{"formula": "hydroxylated monoclinic ZrO2 (-111) facet with 4.5 μ-OH groups per nm²", "case": "surface Zr atom (bonded to 6 O, and to O of the adsorbate; 1.7 Å below the adsorbate-free surface's top heavy atom) beside intact adsorbed MeOH, θ = 0.75 nm⁻²", "xc": "PBEsol ΔSCF on r2SCAN+rVV10 geometries", "remark": "its lab check passed, but had no case like this; a bond of the surface opens; less sure for a transition metal in a compound", "zirconium 3d5/2 core-electron binding energy shift (ΔCEBE) from the same level in the substrate [eV]": 0.05}